Calculated properties

When LiTl3Pa2Se6 (C2/m) is calculated with r2SCAN+rVV10, the lithium electric field gradient (Vzz) is 0.054 ×10²¹ V/m², the ηQ(Li) is 0.16, the Li NQCC (absolute value) is 0.053 MHz and the highest pure quadrupole resonance frequency of lithium is 0.026 MHz.
We ran r2SCAN+U on gillardite (Cu3Ni(OH)6Cl2) and found that its hydrogen electric field gradient (Vzz) is 3.73 ×10²¹ V/m², its ηQ(H) is 0.03, its H NQCC (absolute value) is 0.258 MHz, its highest pure quadrupole resonance frequency of hydrogen is 0.195 MHz, its chlorine electric field gradient (Vzz) is 2.23 ×10²¹ V/m² and its ηQ(Cl) is 0.07.
When ScAl2Ge (I4/mmm) is calculated with DFT-r2SCAN, the scandium electric field gradient (Vzz) is -0.84 ×10²¹ V/m², the ηQ(Sc) is 0.00, the Sc NQCC (absolute value) is 4.46 MHz, the highest pure quadrupole resonance frequency of scandium is 0.956 MHz, the aluminum electric field gradient (Vzz) is 0.27 ×10²¹ V/m² and the ηQ(Al) is 0.00.
When LaCo3Cu2 (P6/mmm) is calculated with DFT-r2SCAN, the lanthanum electric field gradient (Vzz) is 3.24 ×10²¹ V/m², the ηQ(La) is 0.00, the La NQCC (absolute value) is 16.1 MHz, the highest pure quadrupole resonance frequency of lanthanum is 3.46 MHz, the cobalt electric field gradient (Vzz) is 4.56 ×10²¹ V/m² and the ηQ(Co) is 0.37.
When V6FeRh (Cmmm) is calculated with DFT-r2SCAN, the iron electric field gradient (Vzz) is 3.91 ×10²¹ V/m², the ηQ(Fe) is 0.18, the rhodium electric field gradient (Vzz) is 8.06 ×10²¹ V/m² and the ηQ(Rh) is 0.12.
We ran DFT-r2SCAN on Ni5GaAs2 (Immm) and found that its gallium electric field gradient (Vzz) is 7.19 ×10²¹ V/m², its ηQ(Ga) is 0.14, its Ga NQCC (absolute value) is 29.7 MHz, its highest pure quadrupole resonance frequency of gallium is 14.9 MHz, its arsenic electric field gradient (Vzz) is -12.2 ×10²¹ V/m² and its ηQ(As) is 0.23.
When C16H17ClN2O4 (P-1) is calculated with r2SCAN+rVV10, the chlorine electric field gradient (Vzz) is 34.7 ×10²¹ V/m², the ηQ(Cl) is 0.09, the Cl NQCC (absolute value) is 68.5 MHz and the highest pure quadrupole resonance frequency of chlorine is 34.3 MHz.
We ran DFT-r2SCAN on BaSrCl2F2 (P4mm) and found that its barium electric field gradient (Vzz) is -2.09 ×10²¹ V/m², its ηQ(Ba) is 0.00, its Ba NQCC (absolute value) is 11.9 MHz, its highest pure quadrupole resonance frequency of barium is 5.95 MHz, its strontium electric field gradient (Vzz) is 1.90 ×10²¹ V/m² and its ηQ(Sr) is 0.00.
We ran r2SCAN+rVV10 on La4BiAs2P (P2/m) and found that its bismuth electric field gradient (Vzz) is 2.49 ×10²¹ V/m², its ηQ(Bi) is 0.72, its Bi NQCC (absolute value) is 25.4 MHz, its highest pure quadrupole resonance frequency of bismuth is 4.05 MHz, its phosphorus electric field gradient (Vzz) is 0.23 ×10²¹ V/m² and its ηQ(P) is 0.64.
When ScCu8In3 (R3m) is calculated with DFT-r2SCAN, the scandium electric field gradient (Vzz) is -0.99 ×10²¹ V/m², the ηQ(Sc) is 0.00, the Sc NQCC (absolute value) is 5.25 MHz and the highest pure quadrupole resonance frequency of scandium is 1.12 MHz.
We ran DFT-r2SCAN on Sc2AgAl8 (P4/mmm) and found that its scandium electric field gradient (Vzz) is -0.26 ×10²¹ V/m², its ηQ(Sc) is 0.00, its Sc NQCC (absolute value) is 1.38 MHz, its highest pure quadrupole resonance frequency of scandium is 0.295 MHz, its silver electric field gradient (Vzz) is 2.97 ×10²¹ V/m² and its ηQ(Ag) is 0.00.
When LiBaCl3 (Pm-3m) is calculated with DFT-r2SCAN, the lithium electric field gradient (Vzz) is 0.00 ×10²¹ V/m², the barium electric field gradient (Vzz) is 0.00 ×10²¹ V/m², the chlorine electric field gradient (Vzz) is -2.33 ×10²¹ V/m², the ηQ(Cl) is 0.00, the Cl NQCC (absolute value) is 4.60 MHz and the highest pure quadrupole resonance frequency of chlorine is 2.30 MHz.
When Sc6GeSb2Te3 (C2/m) is calculated with DFT-r2SCAN, the germanium electric field gradient (Vzz) is -1.32 ×10²¹ V/m², the ηQ(Ge) is 0.63, the Ge NQCC (absolute value) is 6.25 MHz, the highest pure quadrupole resonance frequency of germanium is 1.01 MHz, the antimony electric field gradient (Vzz) is 0.77 ×10²¹ V/m² and the ηQ(Sb) is 0.41.
We ran DFT-r2SCAN on Sc6RuAl (I4/mmm) and found that its ruthenium electric field gradient (Vzz) is 1.69 ×10²¹ V/m², its ηQ(Ru) is 0.20, its Ru NQCC (absolute value) is 18.8 MHz, its highest pure quadrupole resonance frequency of ruthenium is 5.60 MHz, its aluminum electric field gradient (Vzz) is -0.92 ×10²¹ V/m² and its ηQ(Al) is 0.06.
When KFe2Al3Si2O10(OH)2 (P1) is calculated with r2SCAN+U, the potassium electric field gradient (Vzz) is 0.22 ×10²¹ V/m², the ηQ(K) is 0.51, the K NQCC (absolute value) is 0.327 MHz and the highest pure quadrupole resonance frequency of potassium is 0.170 MHz.
We ran DFT-r2SCAN on Rb2InGaF6 (R-3) and found that its fluorine electric field gradient (Vzz) is 8.72 ×10²¹ V/m² and its ηQ(F) is 0.03.
When LiCr5S8 (Cm) is calculated with DFT-r2SCAN, the lithium electric field gradient (Vzz) is 0.14 ×10²¹ V/m², the ηQ(Li) is 0.18, the Li NQCC (absolute value) is 0.136 MHz and the highest pure quadrupole resonance frequency of lithium is 0.068 MHz.
When Ag4SbS4 (Cmcm) is calculated with DFT-r2SCAN, the antimony electric field gradient (Vzz) is -5.56 ×10²¹ V/m², the ηQ(Sb) is 0.86, the Sb NQCC (absolute value) is 73.0 MHz and the highest pure quadrupole resonance frequency of antimony is 19.8 MHz.
We ran DFT-r2SCAN on ScAu5 (Cmmm) and found that its scandium electric field gradient (Vzz) is -0.27 ×10²¹ V/m², its ηQ(Sc) is 0.56, its Sc NQCC (absolute value) is 1.42 MHz and its highest pure quadrupole resonance frequency of scandium is 0.294 MHz.
We ran r2SCAN+rVV10 on KTlAg2Br6 (R3) and found that its potassium electric field gradient (Vzz) is 0.58 ×10²¹ V/m², its ηQ(K) is 0.00, its K NQCC (absolute value) is 0.842 MHz, its highest pure quadrupole resonance frequency of potassium is 0.421 MHz, its thallium electric field gradient (Vzz) is -0.148 ×10²¹ V/m² and its ηQ(Tl) is 0.00.
When C13H6F4I2N2S (P-1) is calculated with r2SCAN+rVV10, the sulfur electric field gradient (Vzz) is 21.6 ×10²¹ V/m², the ηQ(S) is 0.37, the S NQCC (absolute value) is 36.3 MHz and the highest pure quadrupole resonance frequency of sulfur is 18.6 MHz.
When YIr2In7 (I4/mmm) is calculated with DFT-r2SCAN, the yttrium electric field gradient (Vzz) is 0.66 ×10²¹ V/m² and the ηQ(Y) is 0.00.
When SrGeP2 (I-42d) is calculated with DFT-r2SCAN, the strontium electric field gradient (Vzz) is 5.93 ×10²¹ V/m², the ηQ(Sr) is 0.00, the Sr NQCC (absolute value) is 43.7 MHz, the highest pure quadrupole resonance frequency of strontium is 7.29 MHz, the germanium electric field gradient (Vzz) is 6.06 ×10²¹ V/m² and the ηQ(Ge) is 0.00.
When RbYBeTe3 (Cmcm) is calculated with r2SCAN+rVV10, the beryllium electric field gradient (Vzz) is -0.26 ×10²¹ V/m², the ηQ(Be) is 0.73, the Be NQCC (absolute value) is 0.337 MHz and the highest pure quadrupole resonance frequency of beryllium is 0.183 MHz.
When V5Ge (Cmmm) is calculated with DFT-r2SCAN, the germanium electric field gradient (Vzz) is 0.21 ×10²¹ V/m², the ηQ(Ge) is 0.91, the Ge NQCC (absolute value) is 0.990 MHz and the highest pure quadrupole resonance frequency of germanium is 0.153 MHz.
When MnFeGe (P-62m) is calculated with DFT-r2SCAN, the manganese electric field gradient (Vzz) is 2.80 ×10²¹ V/m², the ηQ(Mn) is 0.93, the Mn NQCC (absolute value) is 22.4 MHz, the highest pure quadrupole resonance frequency of manganese is 5.99 MHz, the iron electric field gradient (Vzz) is -1.76 ×10²¹ V/m² and the ηQ(Fe) is 0.23.
When Ti3RhC (Imma) is calculated with DFT-r2SCAN, the rhodium electric field gradient (Vzz) is -4.37 ×10²¹ V/m², the ηQ(Rh) is 0.76, the carbon electric field gradient (Vzz) is -0.22 ×10²¹ V/m² and the ηQ(C) is 0.61.
When TiSnBi (Fddd) is calculated with DFT-r2SCAN, the bismuth electric field gradient (Vzz) is -65.3 ×10²¹ V/m², the ηQ(Bi) is 0.50, the Bi NQCC (absolute value) is 667 MHz and the highest pure quadrupole resonance frequency of bismuth is 109 MHz.
When Ca3PI3 (P21/m) is calculated with r2SCAN+rVV10, the phosphorus electric field gradient (Vzz) is 0.53 ×10²¹ V/m² and the ηQ(P) is 0.23.
When Sc2ZrIr3 (Cmmm) is calculated with DFT-r2SCAN, the scandium electric field gradient (Vzz) is -0.92 ×10²¹ V/m², the ηQ(Sc) is 0.28, the Sc NQCC (absolute value) is 4.87 MHz, the highest pure quadrupole resonance frequency of scandium is 1.04 MHz, the zirconium electric field gradient (Vzz) is -3.32 ×10²¹ V/m² and the ηQ(Zr) is 0.36.
We ran r2SCAN+U on TmCuB5O10 (Ibam) and found that its copper electric field gradient (Vzz) is -18.3 ×10²¹ V/m², its ηQ(Cu) is 0.13, its Cu NQCC (absolute value) is 97.2 MHz and its highest pure quadrupole resonance frequency of copper is 48.7 MHz.
When Li3BiMg2O6 (C2/m) is calculated with DFT-r2SCAN, the bismuth electric field gradient (Vzz) is 9.13 ×10²¹ V/m², the ηQ(Bi) is 0.51, the Bi NQCC (absolute value) is 93.2 MHz, the highest pure quadrupole resonance frequency of bismuth is 15.2 MHz, the magnesium electric field gradient (Vzz) is 0.38 ×10²¹ V/m² and the ηQ(Mg) is 0.14.